Computed values

Within r2SCAN meta-GGA, Si diffusion along the coherent interface of Rh(111) with Ru(0001) (matched at 1:1 surface cells, rotated by 0°, Ru strained by -0.6% and -0.6%) (remark: this method missed its lab check; an idealized interface) is found to have an E<sub>m</sub>(Si_Rh–V_Rh) along [-101] of 1.00 eV and an E<sub>m</sub>(Si_Rh–V_Rh) along [1-21] of 1.00 eV.
Si diffusion along the coincidence interface of Rh(111) with bcc Ta(110) (matched at 6:5 surface cells, rotated by 19.5°, Ta strained by -0.4% and -2.4%) was studied in r2SCAN meta-GGA (remark: this method missed its lab check; an idealized interface; metastable, as the host can rebuild around the defect; may depend on the cell's width), where its E<sub>m</sub>(Si_Rh–V_Rh) along [-101] equals 0.98 eV and its E<sub>m</sub>(Si_Rh–V_Rh) along [1-21] equals 0.98 eV.
Within r2SCAN meta-GGA, Si lattice diffusion in face-centred cubic Rh (remark: this method missed its lab check) is found to have an energy barrier for migration of the pair formed by Si on a Rh site and a Rh vacancy of 1.15 eV.